First-principles data

Within r²SCAN, Co diffusion along the coincidence interface of Cu(111) with Al-terminated wurtzite AlN(0001) (13:9 coincidence cell, rotation angle 13.9°, AlN strained by -2.2% and -2.2%) (remark: this method missed its lab check; an idealized interface) is found to have a migration barrier of the pair of substitutional Co and a vacancy on Cu sites (along [-101]) of 0.96 eV, a migration barrier of the pair of substitutional Co and a vacancy on Cu sites (along [1-21]) of 0.96 eV, a migration barrier of the Co interstitial or interstitialcy (along [-101]) of 0.85 eV and a migration barrier of the Co interstitial or interstitialcy (along [1-21]) of 0.85 eV.